Calculations on vanadium replacing Hf in monoclinic hafnia (P2_1/c) (net magnetization 1 μB (q = +2), 0 μB (q = +1)) with hybrid DFT (HSE06) (remark: the same atoms are lower as another defect; such energies were too low in their lab check) yield a vertical emission energy for radiative capture of an electron by the defect in charge state +2 of 4.12 eV.